Calculated properties

DFT-r2SCAN gives Ca_In in wolframite InTaO4 (space group P2/c) (1/4 substitution) a lattice parameter a of 4.909 angstrom, a cell length b of 5.819 angstrom, a unit-cell parameter c of 5.209 angstrom, a ⟨dNN⟩ (dopant site, 6-fold coordination) of 2.302 angstrom and a per-atom volume change ΔV/V0 of 2.495 %.
DFT-r2SCAN gives V substituting for Cu (site 1 of 3) in Cu2C3S3 (space group P-1) (1 in 8) a lattice parameter a of 3.805 angstrom, a cell length b of 8.102 angstrom, a unit-cell parameter c of 8.095 angstrom, a ⟨dNN⟩ (dopant site, 4-fold coordination) of 2.393 angstrom and a per-atom volume change ΔV/V0 of -3.923 %.
DFT-r2SCAN gives Cd_Ag in Au2AgSn (space group P4/mmm) (1/8 substitution) a lattice parameter a of 3.664 angstrom, a unit-cell parameter c of 5.783 angstrom, a ⟨dNN⟩ (dopant site, 10-fold coordination) of 2.953 angstrom and a per-atom volume change ΔV/V0 of 0.585 %.
DFT-r2SCAN predicts that Zr_Sc (10-fold site) in Sc2RuZn4 (space group P4/nmm) (1/8 substitution) has a lattice parameter a of 6.745 angstrom, a unit-cell parameter c of 4.950 angstrom, a ⟨dNN⟩ (dopant site, 10-fold coordination) of 2.743 angstrom and a per-atom volume change ΔV/V0 of 0.582 %.